Crystal & Space group & System & Method & Change of the cell's net moment with one B atom added [μB] \\
\hline
Mg2C3 (magnesium sesquicarbide) & C2/m, monoclinic & boron in an interstitial position (B_i) & DFT (r2SCAN) & 1 \\
ScHf4N5 & R-3m, rhombohedral & boron in an interstitial position (B_i) & DFT (r2SCAN) & 0.00 \\